- CuLaOSe in #129, Cu-site vacancy: HSE06 ε(0/1−) − E_v 0.04 eV, E_c − ε(0/1−) 2.68 eV
- 4H-CSi, W_i diffusion, q = 0: CCSD(T) embedded in RPA+ (remark: this method missed its lab check) E_m in the (0 0 1) plane 3.44 eV
- C5H3CoN8NaO2 in C2/c: HSE06 theoretical 1L band gap 3.19 eV
- Cu2GeSeS2 in Imm2, (101) surface, ending in 2 Cu over Ge and, on the other side, ending in SeS2 over Ge: r2SCAN surface energy γ̄ (mean of top and bottom surfaces) 0.40 J/m², average of the principal surface stresses (mean of both faces, tension positive) 0.5 N/m
- ordered Ge0.125Si0.875 in #215, (111) surface, GeSi3 termination above 4 Si, from the bulk band edges: HSE06 electron affinity 4.13 eV
- cubic AsB, complex formed by an interstitial H atom and an interstitial H atom: r2SCAN E_bind for (H_i-H_i)[0] from H_i[0] + H_i[0] (positive = bound) 1.93 eV
- Br6Na2Pa in #136: r2SCAN+rVV10 E_hull 12 meV atom⁻¹, cohesive energy (E_coh) 3.74 eV/atom, density 4.22 g/cc, formation energy with SOC -1.732 eV/atom
- ZnxCd1−xTe (x = 0.375) in #186, disordered solid solution: r2SCAN+rVV10 E_form -0.51 eV/atom
- O12P2WZr2 in #60, F on the O site, Wyckoff position 8d at (0.03, 0.17, 0.42): HSE06 (remark: further charges may be stable) ε(1+/1−) − E_v 4.49 eV, E_c − ε(1+/1−) 0.78 eV
- cubic diamond (C), complex formed by a Sn substitutional and a Si substitutional: HSE06 (remark: Si_C–Sn_C(-2) may not be converged) net spin magnetic moment m_s at defect charge -2 0 μ_B
- NdPS in Pnma, (100) surface, ending in P over NdS: r2SCAN (remark: 4f levels left out) half the trace of the surface stress tensor (tensile positive) 0.5 N/m
- ClIPa in #12: r2SCAN+rVV10 energy cost of exfoliation per unit area (ΔE_exf) 17.4 meV/Å^2, per-atom exfoliation energy 67 meV atom⁻¹, single-layer ionisation potential 4.35 eV